crystal  theory  remark  result
NiPSe3 bilayer  r2SCAN+rVV10  -  normal stiffness per unit area 52.5 GPa/nm; interfacial shear stiffness 11.6 GPa/nm; vdW gap between facing atomic planes 3.43 Å
CoBr2 bilayer  r2SCAN+rVV10  this method failed a lab check: normal stiffness  normal stiffness per unit area 44.3 GPa/nm
NiSe2 bilayer  r2SCAN+rVV10  -  normal stiffness per unit area 113 GPa/nm; interfacial shear stiffness 26.9 GPa/nm; vdW gap between facing atomic planes 2.55 Å
SrCl2(H2O)2 bilayer  r2SCAN+rVV10  this method failed a lab check: normal stiffness  normal stiffness per unit area 94.8 GPa/nm
NiGa2S4 bilayer  r2SCAN+rVV10  -  normal stiffness per unit area 47.2 GPa/nm; interfacial shear stiffness 12.8 GPa/nm; vdW gap between facing atomic planes 3.20 Å
PdSeO3 bilayer  r2SCAN+rVV10  this method failed a lab check: normal stiffness  normal stiffness per unit area 93.3 GPa/nm
WS2 bilayer  r2SCAN+rVV10  -  normal stiffness per unit area 74.4 GPa/nm; interfacial shear stiffness 24.9 GPa/nm; vdW gap between facing atomic planes 3.14 Å
SnO bilayer  r2SCAN+rVV10  this method failed a lab check: normal stiffness  normal stiffness per unit area 84.5 GPa/nm
NbReTe4 bilayer  r2SCAN+rVV10  -  normal stiffness per unit area 42.7 GPa/nm; interfacial shear stiffness 18.1 GPa/nm; vdW gap between facing atomic planes 2.93 Å
BL ZrNBr (SG #59)  r2SCAN+rVV10  this method failed a lab check: normal stiffness  normal stiffness per unit area 36.5 GPa/nm
WSe2 bilayer  r2SCAN+rVV10  -  normal stiffness per unit area 70.7 GPa/nm; interfacial shear stiffness 24.4 GPa/nm; vdW gap between facing atomic planes 3.26 Å
bilayer Ti2PSe2  r2SCAN+rVV10  -  normal stiffness per unit area 67.1 GPa/nm; interfacial shear stiffness 20.4 GPa/nm; vdW gap between facing atomic planes 3.04 Å